Simulation summary

According to PBEsol on r2SCAN geometries, the (111) ISF in Pd (Fm3̄m) (3% out-of-plane compression, with work against the resulting constant stress counted in the energy) (remark: not checked against measurements) has a fault energy of 205 mJ/m².
At the r²SCAN level, the 12 O atoms (those within 4 Å of the defect) at an O vacancy holding one H (charge +1; as H on metal; the missing O was bonded to 3 In and 1 Ga; nearest metals Ga at 2.1 Å, In at 2.2 Å, In at 2.3 Å, In at 2.6 Å and Zn at 3.6 Å) in amorphous In-Ga-Zn-O (In:Ga:Zn = 3:2:1) (remark: not checked against measurements; a learned potential made the glass; without the cell's charged background, about 0.2 eV higher per unit of positive charge) shows a mean initial-state O 1s binding-energy shift (relative to the same atoms without the defect) of 0.12 eV.